Calculated properties

We ran PBEsol+D3(BJ) on substitutional Hg on the Ga site (Hg<sub>Ga</sub>) (site 2 of 2) in Ga<sub>3</sub>BP<sub>4</sub> [P-4m2, tetragonal] (1 of 12 replaced) (remark: doubtful) and found that its calculated maximum gap around the Fermi energy is 0.268 eV.

We ran PET-MAD-S 1.6 (machine-learned potential) on Cd<sub>3</sub>HgGe<sub>2</sub>Te<sub>8</sub> [C2, monoclinic] and found that its arithmetic mean of the Voigt and Reuss shear moduli is 11.83 GPa, its polycrystalline Young's modulus (Hill) is 30.59 GPa, its maximum zone-centre vibrational frequency of the computational cell is 232.2 cm-1, its ΔH<sub>mix</sub> relative to Hg<sub>2</sub>GeTe<sub>4</sub> (I-42m) and Cd<sub>2</sub>GeTe<sub>4</sub> (I-42m) is 0.052 meV atom⁻¹, its Voigt-Reuss-Hill Poisson ratio ν<sub>VRH</sub> is 0.293 and its longitudinal sound speed in the polycrystalline material is 2.660 km s⁻¹.

We ran DFT (r2SCAN) on a neutral missing Cd atom (V<sub>Cd</sub>) (next to 1 S and 3 Se) in Cd<sub>3</sub>ZnSSe<sub>3</sub> [Amm2, orthorhombic] (32-atom host supercell, chemical potentials taken from the elemental phases) and found that its formation enthalpy is 3.95 eV.

We ran SOGGA on Zn substituting for B in Mg3BN3 [P4/mmm] (1 in 8) (remark: doubtful: a missing or small moment may come from starting with too little spin, or none) and found that its calculated maximum gap around the Fermi energy is 0.633 eV.

When the (101) surface of V4MoPt5 [P4/mmm] (10.6 Å film) is calculated with DFT (PBEsol), the nearest-neighbor distance averaged over all atoms is 2.577 Å, the vertical distance between the film's topmost and bottommost nuclei is 9.847 Å and the minimum atomic pair distance r<sub>min</sub> is 2.405 Å.

When the MgCu<sub>6</sub>Zn<sub>6</sub> (10-11) surface [P6/mmm, hexagonal] (film 7.6 angstroms in thickness) is calculated with hybrid DFT (HSE06) (remark: doubtful: it includes the strain energy of another functional's geometry), the surface energy γ is 1.22 J m⁻².

When Mg2AgAlS4 [I-42m] is calculated with DFT (PBEsol), the effective mass of electrons is 0.23 m₀.

We ran PET-OMAD-S (machine-learned potential) on Ti substituting for W (next to 6 V and 2 W) in V3W5 [Im-3m] (1 in 20) and found that its ΔE<sub>sub</sub> is 0.07 eV.